Simulation summary

- monoclinic hafnium oxide (P2₁/c, monoclinic), Sn_Hf center, total magnetic moment 1 μB for q = -1 and 0 μB for q = -2: HSE06 (remark: one charge is never the lowest (negative U); such energies were too low in their lab check) E_em for electron capture at q = -1 (vertical, if radiative) 0.27 eV, E_abs for electron photoemission to the conduction band from q = -2 (vertical) 2.56 eV